First-principles data

Task: estimate the rev-vdW-DF2 result for adsorbed SiH₂Cl₂ on the silicon-terminated (10-12) surface of TaSi₂ already bearing 7.9 CH₃ per square nanometer (surface cell area 1.53 nm²) (remark: the surface itself rearranges; an adsorbed state may be short-lived; it may split as it lands; the layer has a lower arrangement that the search missed).
Answer: length of the Cl–Si bond in the adsorbed state 2.06 Å and length of the Si–H bond in the adsorbed state 1.48 Å